DFT results

an isolated Co adatom on 2 ML of pseudomorphic Mo on Ru(0001) was studied in transition-state theory on PBEsol with r2SCAN+rVV10's prefactor (remark: not checked against measurements; functionals disagree on its spin; the added element's arrangement is assumed), where its adatom hop rate per path along the second-easiest diffusion direction at 25 °C equals 24000 s⁻¹, its adatom hop rate per path along the second-easiest diffusion direction at 100 °C equals 970000 s⁻¹, its adatom hop rate per path along the second-easiest diffusion direction at 250 °C equals 6.4e+07 s⁻¹ and its adatom hop rate per path along the second-easiest diffusion direction at 400 °C equals 6.6e+08 s⁻¹. Within r²SCAN, the H–H complex (H_{i}–H_{i}) in sphalerite (ZnS) (charge 0, D2d symmetry, local vibrational mode: the 2nd highest of 4, mainly a rattling of the whole H2 molecule, 2-fold degenerate) is found to have a Δω_harm (H → D at both defect H atoms) of -217.1 1/cm and a H/D wavenumber ratio in the harmonic approximation on deuteration of both of the defect's hydrogen atoms of 1.396. the aqueous cleavage of the Si-O bond of Si(OH)F2-OSiH3 (a cluster model of SiO2) by OH⁻ (6 further explicit waters, etchant at 1 mol/L, associative path) was studied in ωB97M-V/SMD//B3LYP-D4 (remark: this method missed its lab check), where its gas-phase electronic energy term in the Gibbs free energy barrier ΔG‡ at 25 °C equals 23.0 kJ mol⁻¹, its solvation part of ΔG_act (continuum model, T = 25 °C) equals 45.0 kJ mol⁻¹, its zero-point vibrational energy (ZPVE) contribution to the Gibbs energy of activation at 25 °C equals -5.6 kJ mol⁻¹, its thermal enthalpy contribution to the Gibbs free energy of activation at 25 °C equals -3.1 kJ mol⁻¹ and its −TΔS‡ at 25 °C equals 5.8 kJ mol⁻¹. An In atom (bonded to 6 O at 2.05 to 2.38 Å) in amorphous In-Ga-Zn-O (In:Ga:Zn = 2:3:1) (undefected host, quenched structure no. 5) was studied in r²SCAN (remark: such values missed their lab check, which had only other elements; a learned potential made the glass), where its C_Q(¹¹⁵In) equals 162 MHz and its quadrupolar asymmetry parameter η_Q equals 0.69.